DFT results

Formula & Symmetry & Method & Theoretical density [g cm⁻³] & Energy above the convex hull of competing phases [meV per atom] & DOS at E$_{F}$ [per eV per atom] \\
\hline
hexagonal Ti$_{2}$Bi$_{2}$S$_{5}$ & P$\bar{6}$m2 & r2SCAN+D4 & 5.73 & 108 & 0.53 \\